First-principles data

the formation of Mo(HBr)N* from Mo(NH)Br* on the Mo/N-terminated (001) surface of β-Mo₂N was studied in optB88-vdW//rev-vdW-DF2 (remark: this method puts whole depositions too far uphill), where its reaction energy at infinite separation of the adsorbed species equals 2.39 eV.
Within rev-vdW-DF2, the reaction SiCl* + H* → HCl* + Si* on Mo/Si-terminated tetragonal MoSi2(110) (remark: not checked against measurements) is found to have a reaction energy at infinite separation of the adsorbed species of 0.75 eV.
Within HSE06 ΔSCF on r2SCAN geometries, an O atom (neighbours Ga at 1.87 Å (which has 4 O), Zn at 1.95 Å (4 O), Zn at 2.01 Å (4 O), Zn at 2.05 Å (4 O)) in amorphous GaZnO_x (Ga/Zn = 1/2) (defect-free, quenched sample 1) (remark: not checked against measurements; a learned potential made the glass) is found to have an O 1s chemical shift in binding energy, referenced to the average of all O sites in the defect-free film of 0.48 eV.
Within r2SCAN-D4//ωB97X-D3(BJ), the gas-phase electron-impact dissociative ionization C₂HCl₃ + e⁻ → Cl⁺ + CCl₂CH + 2e⁻ (parent molecule: trichloroethylene) is found to have a 0 K thermochemical threshold energy of 16.93 eV.
surface-bound SiBr₂Cl₂ on silicon-terminated Mo₅Si₃(110) was studied in detailed balance with unit sticking on optB88-vdW//rev-vdW-DF2 (remark: the same calculation in rev-vdW-DF2 missed its lab check on binding energies), where its base-10 logarithm of the desorption rate constant in s⁻¹ at 200 °C equals 11.3, its base-10 logarithm of the desorption rate constant in s⁻¹ at 300 °C equals 12.2 and its base-10 logarithm of the desorption rate constant in s⁻¹ at 400 °C equals 12.8.
O interstitial at the (0001) I2 stacking fault in elemental ruthenium (Ru) (space group P6₃/mmc) was studied in DFT-r2SCAN, where its Bader charge of O at the lowest-energy site in the fault equals -0.99 e, its nearest-neighbor distance of O at the most stable fault site equals 1.914 Å, its Bader charge on O in the bulk-like region far from the fault equals -0.98 e, its nearest-neighbor distance of O far from the fault equals 1.875 Å and its ΔV_rel at a site remote from the fault plane equals 11.2 Å³.
Sr on Hf's site in HfZrO4 (space group Pc) (polar orthorhombic phase, Hf and Zr in alternate (001) planes, charge -2, atom: O with 1 Zr at 1.99 Å, 1 Hf at 2.01 Å and 1 Sr at 2.26 Å, 2.3 Å from the defect) was studied in r2SCAN ΔSCF (remark: such values missed their lab check), where its O 1s XPS chemical shift vs. the equivalent site in the defect-free crystal equals -0.78 eV, its O 1s core-level shift with respect to the site-averaged pristine bulk value equals -1.00 eV, its initial-state contribution to the O 1s core-level shift relative to the same site in the perfect crystal equals -0.83 eV and its final-state contribution to the O 1s core-level shift relative to the same site in the perfect crystal equals 0.05 eV.
Within PBE0-D3(BJ)//ωB97X-D3(BJ), the gas-phase dissociative ionization e⁻ + InHCl2 → InCl2⁺ + H + 2 e⁻ (remark: not checked against measurements) is found to have a 0 K thermochemical threshold energy of 10.85 eV.
Within B2GP-PLYP-D3(BJ)//ωB97X-D3(BJ), the gas-phase dissociation AlPhCl2 → AlCl2 + Ph (remark: not checked against measurements) is found to have a 0 K bond dissociation energy of 4.08 eV.
Within transition-state theory on HSE06-D3(BJ)//r2SCAN+rVV10 with a CCSD(T) cluster correction, the etch step (*N)2(*NH)Si(SH) + H2O(g) → (*N)2Si(OH)(SH)···*NH2 (H2O adding across the Si-N back bond (to *NH)) on β-Si₃N₄(0001) with NH₂ and NH coverages of 6.0 and 6.0 nm⁻² (1.50 nm² cell) (remark: r2SCAN+rVV10 missed its lab check on barriers) is found to have a log10 of the reaction rate per free site in s⁻¹ from the gas phase at 1 Torr and 25 °C of -25.5, a log10 of the reaction rate per free site in s⁻¹ from the gas phase at 1 Torr and 250 °C of -13.9, a log10 of the reaction rate per free site in s⁻¹ from the gas phase at 1 Torr and 600 °C of -7.6, a decadic logarithm of the barrier-crossing rate constant in s⁻¹ from the adsorbed state at 25 °C of -21.0, a decadic logarithm of the barrier-crossing rate constant in s⁻¹ from the adsorbed state at 250 °C of -6.9 and a decadic logarithm of the barrier-crossing rate constant in s⁻¹ from the adsorbed state at 600 °C of 0.5.
Within DD-r2SCAN, Os_Zr in monoclinic zirconium(IV) oxide (net spin 0 μB at charge -2 and 1 μB at charge -3, in a metastable form at charge -2) (remark: a lower electronic state was found; one charge is never the lowest (negative U); one vibration describes it poorly; the host also self-traps holes; such values missed their lab check) is found to have a luminescence band width at 0 K for capture of a hole by the defect with charge -3 of 0.39 eV.
the fourth transition state in the aqueous cleavage of the Si-N bond of Si(NHSiH3)2(OH)-NHSiH3 (a cluster model of silicon nitride) by water (helped by H3PO4) (3 further explicit waters, etchant at 1 mol/L, associative path; at this point: 2 H transfers) was studied in B3LYP-D4/C-PCM, where its r(Si–N_leaving) equals 1.991 Å and its absolute value of the imaginary frequency equals 160 cm⁻¹.
Within DFT-r2SCAN, cleavage along a (111) plane doped with Mn at Cu sites in copper (Cu) (space group Fm3̄m) (4.52 Mn per nm² or 1 per 4 primitive cells of the plane, neutral cell, cut between atomic planes 2.06 Å apart) is found to have a largest local moment μ_max for a cleavage gap opened by 0.25 Å without relaxation of 3.88 Bohr magnetons, a largest local moment μ_max for a cleavage gap opened by 0.45 Å without relaxation of 3.91 Bohr magnetons, a largest local moment μ_max for a cleavage gap opened by 0.49 Å without relaxation of 3.91 Bohr magnetons, a largest local moment μ_max for a cleavage gap opened by 0.65 Å without relaxation of 3.93 Bohr magnetons, a largest local moment μ_max for a cleavage gap opened by 0.9 Å without relaxation of 3.94 Bohr magnetons and a largest local moment μ_max for a cleavage gap opened by 1.4 Å without relaxation of 3.95 Bohr magnetons.
Si₃Ge (space group P-4m2) in which Sb replaces 2.08% of the Si atoms (7.5×10²⁰ cm⁻³) (ordered alloy, periodic array of neutral dopants, site beside 2 Si and 2 Ge, at the undoped r2SCAN lattice, site symmetry mm2, no spin-orbit coupling) was studied in TASK on r2SCAN geometries (remark: not checked against measurements; another form is close in energy, and other methods may prefer it), where its EF relative to the CB edge (undoped host, rigid bands, equal number of added electrons) equals 0.456 eV and its electronic density of states at EF from the undoped band structure, rigidly filled with the same number of conduction electrons equals 4e+21 per eV per cm³.
Bis(ethylbenzene)molybdenum adsorbed on a full inhibitor layer of trimethoxy(propyl)silane (bound by Si(nPr)(OMe)3 + H* → SiC5H13O2* + CH4O; 2.8 per nm²), less one molecule per cell, on a-SiO₂ with a surface OH coverage of 4.1 per nm² (1.45 nm² cell, gas at 10 Pa) was studied in transition-state theory on rev-vdW-DF2//r2SCAN+rVV10 (remark: not checked against measurements; one patch of a glass that a learned potential made; the slab has a lower form; with estimated vibrations), where its log10 of the equilibrium fractional coverage by the intact molecule at 250 °C, ignoring reactions equals -7.5.
Within RPBE//rev-vdW-DF2, the reaction CH2C(C)OH* → CHC(C)OH* + H* on Ir(211) (remark: not checked against measurements) is found to have a reaction energy at infinite separation of the adsorbed species of -0.88 eV.
substitutional Cl on the O site in amorphous In-Zn-O (In:Zn = 1:5) (at an O site originally bonded to Zn at 1.96 Å, Zn at 1.99 Å, Zn at 2.01 Å, Zn at 2.09 Å, Fermi level at the conduction band minimum, against ½Cl2 and ½O2) was studied in HISS (remark: a learned potential made the glass; not checked against measurements; one site in one model), where its formation energy of the defect in the +1 charge state equals 1.87 eV.
atomic C adsorbate/Mo(321) system was studied in r2SCAN+rVV10//rev-vdW-DF2 (remark: the same calculation in rev-vdW-DF2 missed its lab check), where its formation energy (reference species: CH₄(g), H₂(g)) equals 1.09 eV.
Within LAK on r2SCAN geometries, a Ga atom (bonded to 5 O; to 6 O without the defect; 2.15 Å from the defect) at an O vacancy (charge +2; the missing O was bonded to 4 Ga; nearest metals Ga at 2.1 Å, Ga at 2.2 Å, Ga at 2.3 Å, Ga at 2.4 Å and Ga at 3.3 Å) in amorphous-phase Ga₂O₃ (remark: such values missed their lab check; a learned potential made the glass) is found to have a nuclear quadrupole coupling constant C_Q of ⁷¹Ga of -17.3 MHz.
One He atom in amorphous SiBCN with 8% H (modelled as Si28B24N54C8H10) (at one cell's lowest site, centred 3.08 Å from the nearest atom of the undisturbed glass, closest contact He to H 3.08 Å) was studied in r2SCAN+rVV10 (remark: not checked against measurements; the glass is a bond-switching model), where its solution energy E_sol (gas-phase reference, negative = bound) equals -0.04 eV and its ZPE correction to the solution energy equals 0.01 eV.
Within DD-PBE0 on HSE06 geometries, the F_O-Fᵢ complex in indium gallium zinc oxide (InGaZnO₄) (space group P2/m) (Ga and Zn ordered in rows, charge +2, spin 1, on the O site with 2 Ga and 2 Zn at a mean 1.99 Å, about C1 symmetry, nucleus: O with 1 Ga at 1.94 Å and 2 Zn at 2.05 Å, with the most spin) (remark: the defect's images may have set the spin's place) is found to have a ¹⁷O A_iso of -26.0 MHz, a ¹⁷O anisotropic hfi parameter (A∥ − a)/2 of -59.3 MHz, a ¹⁷O NQCC of -11.7 MHz and a N↑ − N↓ in the atom's Voronoi cell of 0.766 electrons.
Hᵢ in hafnium(IV) oxide (HfO₂) (space group Pca2₁) (charge 0, spin 1/2, about C1 symmetry, nucleus: Hf with 7 O at 2.04 to 2.32 Å and 1 H at 2.30 Å, 2.3 Å from the atom with the most spin) was studied in PBEsol on HSE06 geometries (remark: hardly checked against measurements for such a metal; this charge is never the stable one; the electron may be partly the host's own; the orbital term is left out, and may be large; the isotropic part lacks core polarization), where its ¹⁷⁷Hf isotropic hyperfine parameter a_iso equals -4.01 MHz and its axial part (A∥ − A_iso)/2 of the ¹⁷⁷Hf hyperfine tensor equals 2.83 MHz.
Within ωB97M-V//ωB97X-D3(BJ), the reactant complex of the gas-phase reaction CoCp(CO)2 + Si(OH)4 → Co(OSi(OH)3)(CO)2 + CpH (singlet; second reactant: a molecular model of a silanol, in a model with no Si-H; surface modeled: silica) (remark: not checked against measurements) is found to have a relative enthalpy at 298 K (vs. separated reactants) of -28.4 kJ/mol.
Within B2GP-PLYP-D3(BJ)//ωB97X-D3(BJ), the gas-phase reaction e + V(O)H₃ → VH₃⁺ + O + 2e with rearrangement of the fragment ion (remark: not checked against measurements) is found to have a 0 K thermochemical threshold energy of 13.54 eV.
Within transition-state theory with Eckart tunneling on r2SCAN-D4//ωB97X-D3(BJ), the gas-phase abstraction Ru(dmbd)(CO)3 + H → Ru(CH3C(CH2)C(CH2)CH2)(CO)3 + H2 (dmbd: 2,3-dimethylbutadiene) (remark: not checked against measurements) is found to have a log₁₀[k∞(100 °C)/(cm³ molec⁻¹ s⁻¹)] of -11.4, a log₁₀[k∞(200 °C)/(cm³ molec⁻¹ s⁻¹)] of -11.2, a log₁₀[k∞(300 °C)/(cm³ molec⁻¹ s⁻¹)] of -11.1 and a log₁₀[k∞(400 °C)/(cm³ molec⁻¹ s⁻¹)] of -11.0.
polar Pca2₁ Hf₀.₅Zr₀.₅O₂ containing Y on 6.25% of cation sites together with compensating O-site vacancies on 1.56% of O sites ((111) film at +1% biaxial strain, one quasi-random Hf15Zr15Y2O63 cell, uniform polarization reversal with the polar and spacer layers swapping roles) was studied in DFT-r2SCAN (remark: the same calculation in r2SCAN+rVV10 missed its lab check; real films switch at far lower fields), where its Ec,int from the path's maximum slope, forward direction equals 9.3 MV/cm and its intrinsic coercive field for backward switching, from the steepest slope of the energy path equals 7.4 MV/cm.
an O vacancy near the interface of monoclinic HfO2(001) on amorphous SiO2 (1.5 Å into the monoclinic HfO2 from interface 1, at a site bonded to 3 Hf) was studied in DFT-r2SCAN (remark: one site in one model; the same calculation in HSE06 missed its lab check), where its disproportionation energy U_eff for 2 D^q → D^(q+1) + D^(q−1), q = +1 equals 0.67 eV, its disproportionation energy U_eff for 2 D^q → D^(q+1) + D^(q−1), q = 0 equals 1.35 eV and its disproportionation energy U_eff for 2 D^q → D^(q+1) + D^(q−1), q = -1 equals 0.42 eV.
Within rev-vdW-DF2, the elementary step Al(CH₃)₂Cl* + CuI* → Al(CH₃)₂ClI* + Cu* on Al-terminated θ-CuAl₂(001) (remark: this method missed its lab check; only an estimate, as no saddle converged) is found to have an Ea relative to separately adsorbed reactants of 0.65 eV.
Within PBE0-D3(BJ), the gas-phase reaction TaCl4(NHiPr) → TaCl4(NH2) + propene is found to have an imaginary frequency of the transition state (absolute value) of 429 cm⁻¹, a C···H separation in the TS structure for the bond undergoing scission of 1.150 Å, a N···C separation in the TS structure for the bond undergoing scission of 2.850 Å and a forming N-H bond length in the transition state of 2.024 Å.
CHCO* → CHC* + O* on Ni(111) was studied in r2SCAN+rVV10//rev-vdW-DF2 (remark: the same calculation in rev-vdW-DF2 missed its lab check), where its activation energy from the adsorbed reactant equals 1.78 eV.
the stack of Ti-terminated rock-salt TiN(111) (bottom) and fcc Rh(111) (top) (listed from the bottom up, matched at 7:9 surface cells, strained by up to 0.9%, each crystal's close-packed rows turned from the last one's by 19°) was studied in DFT-r2SCAN (remark: an idealized interface), where its net Bader charge per unit area of the lower TiN equals 7.9 e/nm² and its Q_Bader/A of the upper Rh equals -7.9 e/nm².
Within LAK on r2SCAN geometries, a Zn atom (bonded to 4 O; 3.75 Å from the defect) at an O vacancy holding one H (charge +1; as H on metal; the missing O was bonded to 2 Ga and 2 Zn; nearest metals Ga at 1.9 Å, Zn at 2.1 Å, Zn at 2.5 Å, Ga at 3.0 Å and Zn at 3.1 Å) in amorphous In-Ga-Zn oxide (In:Ga:Zn = 1:3:6) (remark: such values missed their lab check; a learned potential made the glass) is found to have a ⁶⁷Zn C_Q of 26.1 MHz.